Crystal, Method, Energy of mixing from W and Ta in the Im-3m structure [meV/atom]
B2 TaW, EAM (force field), 8.893